NbTi2SnS8 (C2) was studied in rVV10, where its average volume per atom equals 21.2 Å^3/atom.
Within GGA-PBEsol, substitutional Ta on the Pt site (TaPt) in B20 AlPt (P2₁3) (1 out of 32) is found to have an electronic density of states near the Fermi level (within about 0.4 eV) of 0.241 states/eV per atom.
orthorhombic FeTaGe (Pnma) was studied in MACE-MPA-0 (machine-learned potential), where its average volume per atom equals 14.3 Å^3/atom.
Mn substituting for Ti (next to 4 Ir, 4 Rh and 4 Ti) in Ti3IrRh2 (P4/mmm) (1 in 12) was studied in r2SCAN meta-GGA, where its substitution energy equals 0.40 eV.